Calculated properties

vanadium monosulfide (P$\bar{6}$m2, hexagonal)
functional: DFT (r2SCAN)
largest spin moment within a sphere: 0.61 μB